Calculated properties

We ran r2SCAN+U on wolframite-type NiMoO4 [P2/c] and found that its mean electron mass is 2.40 m_e.
When CsCo2RhCl8 [R-3] is calculated with r2SCAN+U+rVV10, the mean electron mass is 14.00 m_e.